Within r²SCAN, K$_{36}$CrAg$_{17}$Sb$_{18}$ (P$\bar{1}$) is found to have a volume of 34.3 Å³/atom.